Simulation summary

Calculations on sulfur substituting for fluorine (S_F) in cubic F1 K1 (Pm3̄m) (1 in 16) with r2SCAN yield a total spin moment per cell of 1 Bohr magnetons and a largest on-site spin moment of 0.514 Bohr magnetons.
Calculations on the (010) surface of MgHgS2 (Cm) (8.2 Å film) with SCAN+rVV10 yield a calculated minimum direct band gap of 2.101 eV.
With r2SCAN+rVV10, we obtain for the (100) surface of Ta3Nb2Fe (Cmmm) (9.0 Å film) a WF of 4.65 eV.
With HISS, we obtain for neutral antisite aluminum on the niobium sublattice (Al_Nb) (15-fold site) in orthorhombic Al1 C1 Nb3 (Cmcm) (30-atom cell) a density of states within about 0.4 eV of the Fermi energy of 0.337 states/eV per atom.
With HSE03, we obtain for a (100)-oriented tetragonal Al3 N4 Ti1 surface (I4/mmm) (4.1 Å film) a density of states within about 0.2 eV of the Fermi energy of 0.262 states/eV per atom.
With WC, we obtain for a neutral sulfur vacancy (V_S) (site 3 of 8) in trigonal Cd3 Hg2 S8 Zn3 (P3m1) (48-atom cell, from the pure elements) (remark: doubtful: it includes the strain energy of another functional's geometry) an E_f of 1.26 eV.
With r2SCAN+SOC, we obtain for gold substituting for platinum (Au_Pt) (9-fold site) in tetragonal B1 La1 Pt3 (P4mm) (8.33% Au) a density of states within about 0.4 eV of the Fermi energy of 0.312 states/eV per atom.
Calculations on Cu2InAlTe4 (I-4) with PBEsol yield a harmonic average of the effective mass of holes over crystal directions of 0.146 m₀, a modulus of rigidity (Hill average) of 22.99 GPa, a VRH-averaged elastic modulus E of 60.44 GPa, a stiffness matrix element C11 of 74.24 GPa and a stiffness matrix element C12 of 44.66 GPa.